Calculated properties

compound	symmetry	system	functional	remark	result	measured
Co5Rh	C2/m	-	r²SCAN with spin–orbit coupling	-	orbital moments (spins along [1 0 0.93], Rh) 0.065 μB; orbital moments (spins along [−0.21 0 1], Rh) 0.063 μB	-
roquesite (copper indium sulfide)	-	geometry optimized with r2SCAN	G₀W₀@HSE06	-	theoretical band gap 1.48 eV	band gap 1.53 eV (chalcopyrite)
monoclinic PuSr2Li2N4	No. 12	-	r²SCAN shifted to the HSE06 gap	-	refractive index at 589 nm 2.18	-
Ag6W3O8(TeO3)4	C2/c	Te on W's site, site 8f at 0.16 0.31 0.34, in equilibrium with the phases into which the crystal would decompose	r²SCAN with HSE06 band edges	-	formation energy with Fermi level at valence band top (charge 0) 0.47 eV; formation energy with Fermi level at valence band top (charge -1) 3.09 eV; formation energy with Fermi level at valence band top (charge -2) 4.82 eV	-
triclinic CuSeO4·H2O	No. 2	calculated at 300 K	DFT (r2SCAN)	-	four phonon percent of heat carrying phonons scattering 12; tunnelling percent of conductivity 11	-
trigonal Sr2P	No. 164	-	r²SCAN+rVV10	-	states at Fermi level 0.31 per eV per atom; unenhanced Sommerfeld coefficient 2.22 mJ/(mol K²)	-
R-3m CuRhO2(10-14) on Pm-3m LaAlO3(110)	-	-	r²SCAN+rVV10	-	work of separation 2.02 J/m²; interface dipole 1.05 eV	-
NiIr2Zn	C2/m	-	r²SCAN with spin–orbit coupling	-	orbital moments (spins along [0.14 0 1], Ni) 0.010 μB; orbital moments (spins along [0.14 0 1], Ir) 0.052 μB; orbital moments (spins along b, Ni) 0.014 μB; orbital moments (spins along b, Ir) 0.054 μB	-
hexagonal PtRh3Ru3	No. 176	-	DFT (r2SCAN)	-	field gradient's asymmetry (Ru) 0.66	-
RhPd14Cu	Amm2	-	r²SCAN with spin–orbit coupling	-	magnetic anisotropy constant 0.14 MJ/m³; magnetic anisotropy energy 0.20 meV per magnetic atom	-
rhombohedral BiMg2N	No. 166	-	DFT (r2SCAN)	-	daylight through a 10 nm film 59 %	-
tetragonal AlVIr2	No. 123	Ir-193 Moessbauer spectrometry	DFT (r2SCAN)	-	quadrupole splitting (Ir) 2.45 mm/s; field gradient Vzz (Ir) 15.9 ×10²¹ V/m²; field gradient's asymmetry (Ir) 0.01	-
hexagonal ordered ZrI1.5Cl1.5	No. 189	-	r²SCAN+rVV10 shifted to the HSE06 gap	-	direct absorption at 589 nm 19 per μm	-
monoclinic Cr2Sr2O7	No. 12	-	r²SCAN+U shifted to the HSE06 gap	-	efficiency of an ideal solar cell 0.5 μm thick by direct absorption 12.2 %	-
monoclinic La5O2NS4	No. 12	S-on-O antisite defect (S(O)), 4i, frac. coords. 0.5 0 0.09, growth conditions minimizing the defect's E_form	r²SCAN with HSE06 band edges	further charges may be stable	formation energy with Fermi level in mid gap 1.01 eV	-
orthorhombic IrTi3N	No. 63	-	DFT (r2SCAN)	-	field gradient Vzz (Ir) -18.0 ×10²¹ V/m²; field gradient's asymmetry (Ir) 0.78; quadrupole coupling size (Ir) 356 MHz; highest NQR line (Ir) 195 MHz	-
triclinic C13H9N4S3	No. 2	-	r²SCAN+rVV10	-	net magnetic moment 0.00 μB/atom	-
cubic SiGe(110) on tetragonal CuAlSe2(110)	-	-	hybrid DFT (HSE06)	not checked against measurements	conduction offset (film less substrate) -0.21 eV	-
orthorhombic IrRh3Fe4	No. 47	Ir-193 Moessbauer spectrometry	DFT (r2SCAN)	-	quadrupole splitting (Ir) -0.18 mm/s; field gradient Vzz (Ir) -1.04 ×10²¹ V/m²; field gradient's asymmetry (Ir) 0.95	-
orthorhombic Fe2YCaO6	No. 31	-	r²SCAN with spin–orbit coupling	-	orbital moments (spins along [0.26 1 0], Fe) 0.011 μB; orbital moments (spins along c, Fe) 0.013 μB	-
tetragonal BiNi2Sc5	No. 140	-	DFT (r2SCAN)	-	electrons per atom (filled shells, Bi 6p) 4.1; band centre from the Fermi level (filled shells, Bi 6p) -3.24 eV	-
monoclinic CrMnS4	No. 12	-	r²SCAN with spin–orbit coupling	-	magnetic anisotropy constant 0.029 MJ/m³; magnetic anisotropy energy 0.0094 meV per magnetic atom; magnetic anisotropy field 0.13 T; magnetic hardness parameter 0.33; bound on the energy product 45 kJ/m³	-
orthorhombic titanium oxybromide	No. 59	-	r²SCAN0	-	formation energy -2.64 eV/atom	-
tetragonal Co2Sr3O4Cl2	No. 139	-	r²SCAN+U	-	isochoric heat capacity (50 K) 53 J/(mol K); isochoric heat capacity (100 K) 139 J/(mol K); isochoric heat capacity (200 K) 214 J/(mol K); isochoric heat capacity (298 K) 242 J/(mol K); isochoric heat capacity (600 K) 265 J/(mol K); isochoric heat capacity (1000 K) 271 J/(mol K)	-